Nb(110) slab, initially bare, with F surface coverage of 6.5 atoms per square nanometre, surface unit cell of 0.92 nm²; r2SCAN+rVV10 (remark: from a provisional projection); mean ICOHP per F-Nb bond, added F with 3 Nb neighbors: -2.13 eV; ICOBI-derived mean bond order of F–Nb bonds formed by added F having 3 Nb in the first coordination shell: 0.22